DFT results

MoSSe (space group P$\bar{6}$m2), +6.75% shear strain between [11-20] and [1-100] | PBE+D3(BJ) | directional harmonic mean hole mass ⟨1/m$_h$*⟩⁻¹ 0.782 m_0 | strain energy per atom 21.11 meV per atom | shear stress σ$_s$ 5.385 GPa